Calculated properties

Crystal  Symmetry  Case  Theory  Result
Ti<sub>2</sub>WCu  P4/mmm  -  r2SCAN meta-GGA  formation energy from the elements -0.06 eV per atom
indium(III) sulfide  R-3c  -3% biaxial strain in the (11-20) plane, other dimensions held  HSE06 hybrid DFT  ⟨d<sub>NN</sub>⟩ 2.499 Å; minimum first-shell distance around S 2.495 Å; longest S–X distance (X = first-shell neighbor) 2.684 Å
Al<sub>6</sub>AsP<sub>2</sub>Sb<sub>3</sub>  C2/m  -  DFT (PBEsol)  min. optical phonon freq. at Γ (imag. as negative) 75.41 cm-1
Ag<sub>2</sub>InGaSeTe<sub>3</sub>  P1  -  DFT-LDA  V/N 29.4 A^3/atom